Computed values

SrPtSb (space group #187) (crystal structure from r2SCAN) was studied in HSE06 + Boltzmann transport with a constant mean free path (remark: the same calculation in r2SCAN missed its lab check; without dispersion, so weakly bound layers or chains may lie too far apart; so anisotropic that a polycrystal's value can lie far from the mean), where its ordinary weak-field Hall coefficient at 295 K (negative if electron-like) (field along a) equals 3.31 ×10⁻¹⁰ m³/C, its ordinary weak-field Hall coefficient at 295 K (negative if electron-like) (field along c) equals 4.49 ×10⁻¹⁰ m³/C and its ordinary weak-field Hall coefficient at 295 K (negative if electron-like) (averaged over directions) equals 3.71 ×10⁻¹⁰ m³/C.
LaIrSi3 (space group I4mm) (r2SCAN structure) was studied in LAK + Boltzmann transport with a constant mean free path (remark: the same calculation in r2SCAN missed its lab check), where its ordinary weak-field Hall coefficient at 295 K (negative if electron-like) (field along a) equals 1.27 ×10⁻¹⁰ m³/C, its ordinary weak-field Hall coefficient at 295 K (negative if electron-like) (field along c) equals 2.44 ×10⁻¹⁰ m³/C and its ordinary weak-field Hall coefficient at 295 K (negative if electron-like) (averaged over directions) equals 1.66 ×10⁻¹⁰ m³/C.
Zr5CdPb3 (space group P63/mcm) (r2SCAN structure) was studied in HSE06 + Boltzmann transport with a constant mean free path (remark: the same calculation in r2SCAN missed its lab check; so anisotropic that a polycrystal's value can lie far from the mean), where its ordinary weak-field Hall coefficient at 295 K (negative if electron-like) (field along a) equals -5.41 ×10⁻¹⁰ m³/C, its ordinary weak-field Hall coefficient at 295 K (negative if electron-like) (field along c) equals 14.2 ×10⁻¹⁰ m³/C and its ordinary weak-field Hall coefficient at 295 K (negative if electron-like) (averaged over directions) equals 1.11 ×10⁻¹⁰ m³/C.
Mo₂As₃ (space group #12) (structure optimized with r2SCAN, axes chosen so that a > c > b) was studied in r2SCAN + Boltzmann transport with a constant relaxation time (remark: this method missed its lab check on Hall coefficients for a constant mean free path; a component's sign depends on the scattering that is assumed; so anisotropic that a polycrystal's value can lie far from the mean), where its ordinary weak-field Hall coefficient at 295 K (negative if electron-like) (averaged over directions) equals 6.07 ×10⁻¹⁰ m³/C.